At the DFT-r2SCAN level, Ag2Mg2Rh (Cmmm, orthorhombic) shows a CIE L* of 84, a CIELAB a* (+ red, − green) of 2, a colour coordinate b* of 6 and a chroma (C*_ab) of 7.
At the DFT-r2SCAN level, Bi2InS4 (Pbam, orthorhombic) shows a density of 6.34 g/cm³.
At the DFT-HSE06 level, CuPu2Se4Tl (Cmcm, orthorhombic) shows a calculated E_gap of 1.40 eV.
At the r2SCAN+U level, CrNiO6Te (P-31c, trigonal) shows a modulus of the chromium nuclear quadrupole coupling e²Qq/h of 34.6 MHz, a highest nuclear quadrupole resonance frequency of chromium of 17.3 MHz, a V_zz at the Te nucleus of 4.06 ×10²¹ V/m², an EFG asymmetry parameter η at the Te site of 0.00, a V_zz at the O nucleus of -9.19 ×10²¹ V/m² and an EFG asymmetry parameter η at the O site of 0.97.